Computed values

Task: estimate the DFT (r2SCAN) result for PdCu2Zn5 (space group I4/mmm).
Answer: mean Bader charge on palladium atoms -0.65 e, mean Bader charge on copper atoms -0.18 e and mean Bader charge on zinc atoms 0.20 e

Task: estimate the DFT (r2SCAN) result for ZrFeSi (space group P4/nmm).
Answer: mean Bader charge on zirconium atoms 1.39 e, mean Bader charge on iron atoms -0.01 e and mean Bader charge on silicon atoms -1.39 e

Q: What does DFT (r2SCAN) give for Mg2Rh12As7 (space group P-6)?
A: The mean Bader charge on magnesium atoms is 1.65 e, the mean Bader charge on rhodium atoms is -0.27 e and the mean Bader charge on arsenic atoms is -0.01 e.

Q: What does DFT (r2SCAN) give for Hf3Ni2CuZn3 (space group P-62m)?
A: The mean Bader charge on hafnium atoms is 1.59 e, the mean Bader charge on nickel atoms is -1.43 e, the mean Bader charge on copper atoms is -0.72 e and the mean Bader charge on zinc atoms is -0.40 e.

Q: What does DFT (r2SCAN) give for BaCaLa2Rh (space group P4/mmm)?
A: The mean Bader charge on barium atoms is 0.56 e, the mean Bader charge on calcium atoms is 1.18 e, the mean Bader charge on lanthanum atoms is 0.38 e and the mean Bader charge on rhodium atoms is -2.50 e.

Q: What does DFT (r2SCAN) give for CaAgAuGa2 (space group Imm2)?
A: The mean Bader charge on calcium atoms is 1.46 e, the mean Bader charge on silver atoms is -0.33 e, the mean Bader charge on gold atoms is -1.10 e and the mean Bader charge on gallium atoms is -0.01 e.

Q: What does r2SCAN+rVV10 give for C12H16N2O4S (space group C2)?
A: The mean Bader charge on carbon atoms is 0.02 e, the mean Bader charge on hydrogen atoms is 0.24 e, the mean Bader charge on oxygen atoms is -1.43 e, the mean Bader charge on nitrogen atoms is -1.22 e and the mean Bader charge on sulfur atoms is 4.06 e.

Task: estimate the DFT (r2SCAN) result for Cr6RhIr5 (space group Immm).
Answer: mean Bader charge on chromium atoms 0.93 e, mean Bader charge on rhodium atoms -0.67 e and mean Bader charge on iridium atoms -0.98 e

Task: estimate the r2SCAN+rVV10 result for Na2PtBr4 (space group I4/mmm).
Answer: mean Bader charge on sodium atoms 0.89 e, mean Bader charge on platinum atoms 0.30 e and mean Bader charge on bromine atoms -0.52 e

Q: What does DFT (r2SCAN) give for CaMgSi2 (space group Pnma)?
A: The mean Bader charge on calcium atoms is 1.38 e, the mean Bader charge on magnesium atoms is 1.52 e and the mean Bader charge on silicon atoms is -1.45 e.

Q: What does DFT (r2SCAN) give for Rb2PbZnO4 (space group I-4)?
A: The mean Bader charge on rubidium atoms is 0.84 e, the mean Bader charge on lead atoms is 1.86 e, the mean Bader charge on zinc atoms is 1.30 e and the mean Bader charge on oxygen atoms is -1.21 e.

Task: estimate the DFT (r2SCAN) result for Er2YbS4 (space group Pnma).
Answer: mean Bader charge on erbium atoms 1.95 e, mean Bader charge on ytterbium atoms 1.61 e and mean Bader charge on sulfur atoms -1.38 e

Q: What does DFT (r2SCAN) give for Y3Mg4Pd4 (space group Immm)?
A: The mean Bader charge on yttrium atoms is 1.65 e, the mean Bader charge on magnesium atoms is 1.40 e and the mean Bader charge on palladium atoms is -2.64 e.

Q: What does DFT (r2SCAN) give for Y2PdZn3Ga4 (space group P-4m2)?
A: The mean Bader charge on yttrium atoms is 1.69 e, the mean Bader charge on palladium atoms is -0.94 e, the mean Bader charge on zinc atoms is -0.36 e and the mean Bader charge on gallium atoms is -0.34 e.

Task: estimate the DFT (r2SCAN) result for Ir2AuSi4 (space group R-3m).
Answer: mean Bader charge on iridium atoms -2.04 e, mean Bader charge on gold atoms -0.48 e and mean Bader charge on silicon atoms 1.14 e

Q: What does DFT (r2SCAN) give for ScZrFe (space group C2/m)?
A: The mean Bader charge on scandium atoms is 1.19 e, the mean Bader charge on zirconium atoms is 0.53 e and the mean Bader charge on iron atoms is -1.73 e.

Task: estimate the r2SCAN+U result for CaMnF4 (space group C2/c).
Answer: mean Bader charge on calcium atoms 1.70 e, mean Bader charge on manganese atoms 1.65 e and mean Bader charge on fluorine atoms -0.84 e

Q: What does r2SCAN+rVV10 give for C21H21OP (space group R3)?
A: The mean Bader charge on carbon atoms is -0.13 e, the mean Bader charge on hydrogen atoms is 0.06 e, the mean Bader charge on phosphorus atoms is 3.09 e and the mean Bader charge on oxygen atoms is -1.53 e.

Task: estimate the DFT (r2SCAN) result for NbRuPd (space group Cmcm).
Answer: mean Bader charge on niobium atoms 1.29 e, mean Bader charge on ruthenium atoms -0.81 e and mean Bader charge on palladium atoms -0.48 e

Task: estimate the DFT (r2SCAN) result for Na2AgMgF6 (space group P21/c).
Answer: mean Bader charge on sodium atoms 0.91 e, mean Bader charge on silver atoms 1.26 e, mean Bader charge on magnesium atoms 1.79 e and mean Bader charge on fluorine atoms -0.81 e

Q: What does r2SCAN+rVV10 give for C32H28N4NiO8 (space group P-1)?
A: The mean Bader charge on nitrogen atoms is -1.32 e, the mean Bader charge on hydrogen atoms is 0.19 e, the mean Bader charge on nickel atoms is 1.33 e, the mean Bader charge on carbon atoms is 0.27 e and the mean Bader charge on oxygen atoms is -1.26 e.

Task: estimate the DFT (r2SCAN) result for LaYAu (space group P4/nmm).
Answer: mean Bader charge on lanthanum atoms 1.12 e, mean Bader charge on yttrium atoms 1.50 e and mean Bader charge on gold atoms -2.63 e

Q: What does r2SCAN+rVV10 give for Ca3BN2I3 (space group R32)?
A: The mean Bader charge on calcium atoms is 1.54 e, the mean Bader charge on boron atoms is 2.14 e, the mean Bader charge on nitrogen atoms is -2.20 e and the mean Bader charge on iodine atoms is -0.78 e.

Q: What does DFT (r2SCAN) give for La8IrAg2 (space group C2/m)?
A: The mean Bader charge on lanthanum atoms is 0.75 e, the mean Bader charge on iridium atoms is -2.48 e and the mean Bader charge on silver atoms is -1.75 e.